Simulation summary

| Formula | Case | Method | Remark | Result |
|---|---|---|---|---|
| a free-standing (010) film of 5 cation layers cut from monoclinic (P21/c) HfO2 | bare | r2SCAN+rVV10 | not checked against measurements; the k-mesh can miss a band edge | VBM depth below the mean vacuum level of the two faces 8.22 eV; χ (mean of both faces) 4.31 eV |
| free-standing ($\bar{1}$11) slab of monoclinic (P21/c) Hf$_{0.5}$Zr$_{0.5}$O$_{2}$ with 6 cation layers | Hf and Zr in alternate planes, bare, doped with 1 Mg for Hf and 1 O vacancy per 44 Å² cell, dopants in the middle layers | r2SCAN+rVV10 | not checked against measurements; the k-mesh can miss a band edge | IE (higher-E$_{vac}$ face) 6.83 eV; IP (surface with the lower vacuum level) 6.66 eV; electron affinity χ on the side with the higher vacuum level 3.30 eV; electron affinity E$_{ea}$ of the termination with the lower vacuum energy 3.12 eV; theoretical band-gap energy (counting any surface states) 3.54 eV |